According to GGA-PBE, Pb2ZrSnO6 (space group R3m) (-1.6% biaxial strain in the (0001) plane) has an electron effective mass of 0.34 m0.